DFT results

Within r2SCAN+rVV10 shifted to the HSE06 gap, monoclinic Ho2Li3Te6Y (C2/m) is found to have a RI (long-wavelength limit) of 2.76, an ε_inf of 7.59, an optical constant n at 589 nm of 3.12, a long-wavelength refractive-index anisotropy of 0.129, a 589 nm birefringence of 0.251 and a direct optical absorption onset E_onset at 1 μm⁻¹ of 2.83 eV. Within r2SCAN+rVV10 shifted to the HSE06 gap, triclinic Cl2S2Y (P-1) is found to have a RI (long-wavelength limit) of 2.03, an ε_inf of 4.14, an optical constant n at 589 nm of 2.16, a long-wavelength refractive-index anisotropy of 0.254, a 589 nm birefringence of 0.381 and a direct optical absorption onset E_onset at 1 μm⁻¹ of 2.49 eV. trigonal Cd2H8LiRb3 (P-3m1) was studied in r2SCAN shifted to the HSE06 gap, where its RI (long-wavelength limit) equals 1.77, its ε_inf equals 3.13, its optical constant n at 589 nm equals 1.82, its long-wavelength refractive-index anisotropy equals 0.000, its 589 nm birefringence equals 0.002 and its Abbe number equals 22. tetragonal CdF10Sr4 (I4/m) was studied in r2SCAN shifted to the HSE06 gap, where its RI (long-wavelength limit) equals 1.48, its ε_inf equals 2.20, its optical constant n at 589 nm equals 1.49, its long-wavelength refractive-index anisotropy equals 0.000, its 589 nm birefringence equals 0.000 and its Abbe number equals 95. Within r2SCAN+rVV10 shifted to the HSE06 gap, trigonal Cl6LiPaTl (P-31c) is found to have a RI (long-wavelength limit) of 1.73, an ε_inf of 2.98, an optical constant n at 589 nm of 1.75, a long-wavelength refractive-index anisotropy of 0.000, a 589 nm birefringence of 0.001 and an Abbe number of 40. Within r2SCAN shifted to the HSE06 gap + spin-orbit coupling, monoclinic BiFO4S (C2/m) is found to have a RI (long-wavelength limit) of 1.81, an ε_inf of 3.27, an optical constant n at 589 nm of 1.84, a long-wavelength refractive-index anisotropy of 0.047, a 589 nm birefringence of 0.059 and an Abbe number of 31. Ba3Fe2TiO8 (Ama2) was studied in r2SCAN+U shifted to the HSE06 gap, where its RI (long-wavelength limit) equals 2.14, its ε_inf equals 4.56, its optical constant n at 589 nm equals 2.22, its long-wavelength refractive-index anisotropy equals 0.026, its 589 nm birefringence equals 0.034 and its Abbe number equals 16. orthorhombic BeCs2GeSe4 (Fddd) was studied in r2SCAN+rVV10 shifted to the HSE06 gap, where its RI (long-wavelength limit) equals 2.09, its ε_inf equals 4.38, its optical constant n at 589 nm equals 2.18, its long-wavelength refractive-index anisotropy equals 0.149, its 589 nm birefringence equals 0.169 and its Abbe number equals 16. PbAt2 (R-3m) was studied in r2SCAN shifted to the HSE06 gap + spin-orbit coupling, where its RI (long-wavelength limit) equals 3.14, its ε_inf equals 9.88, its optical constant n at 589 nm equals 3.50, its long-wavelength refractive-index anisotropy equals 0.284, its 589 nm birefringence equals 0.208 and its direct optical absorption onset E_onset at 1 μm⁻¹ equals 0.95 eV. Within r2SCAN+U shifted to the HSE06 gap, triclinic KNi2O4 (P-1) is found to have a RI (long-wavelength limit) of 2.35, an ε_inf of 5.51, an optical constant n at 589 nm of 2.59, a long-wavelength refractive-index anisotropy of 0.515, a 589 nm birefringence of 0.717 and a direct optical absorption onset E_onset at 1 μm⁻¹ of 2.32 eV. Within r2SCAN shifted to the HSE06 gap + spin-orbit coupling, monoclinic O6PaPb2Sc (C2/m) is found to have a RI (long-wavelength limit) of 2.36, an ε_inf of 5.56, an optical constant n at 589 nm of 2.47, a long-wavelength refractive-index anisotropy of 0.064, a 589 nm birefringence of 0.086 and a direct optical absorption onset E_onset at 1 μm⁻¹ of 2.85 eV. Within r2SCAN shifted to the HSE06 gap, orthorhombic BiO2 (Pmc2_1) is found to have a RI (long-wavelength limit) of 2.31, an ε_inf of 5.32, an optical constant n at 589 nm of 2.84, a long-wavelength refractive-index anisotropy of 0.096, a 589 nm birefringence of 0.409 and a direct optical absorption onset E_onset at 1 μm⁻¹ of 2.08 eV. triclinic F2O3Se2 (P-1) was studied in r2SCAN+rVV10 shifted to the HSE06 gap, where its RI (long-wavelength limit) equals 1.85, its ε_inf equals 3.43, its optical constant n at 589 nm equals 1.89, its long-wavelength refractive-index anisotropy equals 0.129, its 589 nm birefringence equals 0.140 and its Abbe number equals 30. rhombohedral CaO24P6Zr4 (R-3) was studied in r2SCAN shifted to the HSE06 gap, where its RI (long-wavelength limit) equals 1.66, its ε_inf equals 2.74, its optical constant n at 589 nm equals 1.67, its long-wavelength refractive-index anisotropy equals 0.008, its 589 nm birefringence equals 0.008 and its Abbe number equals 49. Within r2SCAN+rVV10 shifted to the HSE06 gap, triclinic F8H2KNp (P-1) is found to have a RI (long-wavelength limit) of 1.49, an ε_inf of 2.23, an optical constant n at 589 nm of 1.50, a long-wavelength refractive-index anisotropy of 0.073, a 589 nm birefringence of 0.075 and an Abbe number of 57. triclinic F4Rb (P1) was studied in r2SCAN shifted to the HSE06 gap, where its RI (long-wavelength limit) equals 1.74, its ε_inf equals 3.02, its optical constant n at 589 nm equals 1.85, its long-wavelength refractive-index anisotropy equals 0.846, its 589 nm birefringence equals 1.053 and its direct optical absorption onset E_onset at 1 μm⁻¹ equals 3.83 eV.